First-principles data

When CuLa4Te3 in Cmmm is calculated with r2SCAN+rVV10, the 5d orbital population per La atom (occupied states) is 2.2, the occupied La 5d band centre relative to E_F is -2.32 eV, the 4f orbital population per La atom (occupied states) is 0.2, the occupied La 4f band centre relative to E_F is -2.15 eV, the 3d orbital population per Cu atom (occupied states) is 9.7 and the occupied Cu 3d band centre relative to E_F is -3.01 eV. We ran r2SCAN+rVV10 on C9H12LiNO3 in P-1 and found that its elastic tensor component C45 is -0.8 GPa, its elastic tensor component C46 is 0.6 GPa and its elastic tensor component C56 is -0.1 GPa. We ran r²SCAN on SnIr5Sc2 in Pbam and found that its ρλ product along the least favorable axis is 30.7 ×10⁻¹⁶ Ω m². When TlCeCdTe3 in Cmcm is calculated with r2SCAN+rVV10, the mean atoms-in-molecules (AIM) basin volume for Tl is 32.1 Å³, the mean atoms-in-molecules (AIM) basin volume for Ce is 22.6 Å³, the mean atoms-in-molecules (AIM) basin volume for Cd is 22.0 Å³ and the mean atoms-in-molecules (AIM) basin volume for Te is 43.1 Å³. When Y6C2PSe3 in C2/m is calculated with r²SCAN, the Fermi-level density of states is 0.18 per eV per atom. When Re2Yb5O12 in C2/m is calculated with r²SCAN, the main component V_zz of the EFG tensor at Re is 31.5 ×10²¹ V/m², the η_Q(Re) is 0.53, the size of the Re NMR quadrupolar coupling C_Q is 1475 MHz and the highest ν_NQR(Re) is 422 MHz. When TmHoNa2Se4 in P2/m is calculated with r2SCAN+rVV10 (remark: 4f levels left out), the energy above the ground-state hull is 0.0 meV/atom and the mass per unit volume is 5.88 g/cc. When ZnHgO2 in Pna2_1 is calculated with r²SCAN, the electron mass parallel to the b-axis is 0.18 mₑ, the effective mass of electrons along the crystallographic c axis is 0.48 mₑ and the m_e*[100] is 0.50 mₑ. When Tl3CO3F in P6_3/m is calculated with r²SCAN, the mass per unit volume is 7.82 g/cc. We ran HSE06 on CdPbTeO6 in P-31c and found that its computed E_gap is 2.2 eV. When CoCuBaF6 in C2 is calculated with r2SCAN+U, the magnetic moment per atom is 0.0 μ_B/atom. When Tl2RbI3 in I4/mmm is calculated with r2SCAN shifted to the HSE06 gap + spin-orbit coupling, the refractive index n (λ → ∞) is 2.19, the optical dielectric constant is 4.80, the real part of the complex refractive index at 589 nm is 2.38, the birefringence in the long-wavelength limit is 0.025, the birefringence at 589 nm is 0.060 and the absorption threshold for vertical transitions at α = 1 μm⁻¹ is 2.73 eV. We ran r²SCAN on Ga4Au3Cu7 in C2/m and found that its intraband plasma frequency is 6.75 eV, its rms band velocity at the Fermi level is 9.51 ×10⁵ m/s, its ρλ is 10.5 ×10⁻¹⁶ Ω m², its lowest Drude plasma frequency is 6.34 eV, its ω_p,max is 7.39 eV and its resistivity scaling figure of merit ρλ for the best axis is 9.21 ×10⁻¹⁶ Ω m². We ran r2SCAN+rVV10 shifted to the HSE06 gap on InAc2NaTe4 in P2/m and found that its refractive index approximately perpendicular to (001) at a wavelength of 589 nm is 3.16, its refractive index at 589 nm in a direction 8° from the a axis is 3.20 and its refractive index for 589 nm light polarised parallel to the b-axis is 3.22. When Ag3RhSc4 in P4/mmm is calculated with r²SCAN, the interband imaginary permittivity ε″ at 3 eV is 8.1 and the interband imaginary permittivity ε″ at 5 eV is 6.7. When RbPdScCl6 in P312 is calculated with r2SCAN+rVV10, the effective density of states for holes at room temperature is 8.2e+20 per cm³, the E(VB) − E(VB−1) in the spin channel of the valence-band maximum is 0.00 eV and the energy offset to the valence-band maximum of the other spin channel is 0.74 eV.